{"formula": "N(CH3)2 on Ir(111)", "xc": "rev-vdW-DF2", "minimum adsorbate–surface N–Ir distance [Å]": 2.14, "r_max(C–H), adsorbate-internal bonds [Å]": 1.11, "r_max(C–N), adsorbate-internal bonds [Å]": 1.48}